DFT results

TlCu(SO4)2 (space group P-3, No. 147)
functional: r2SCAN
average volume per atom: 13.6 Å³/atom